Formula & System & Functional & Remark & Substrate work function before coating [eV] \\
\hline
bare Cu(100) & ordered monolayer of the phosphonic acid C2H7O3P (R-PO(OH)2 → RPO3H* + ½ H2, R = ethyl), 4.51 molecules per nm², 2 per cell & optB88-vdW on rev-vdW-DF2 geometries & not checked against measurements; noisy by about 0.05 eV & 4.83 \\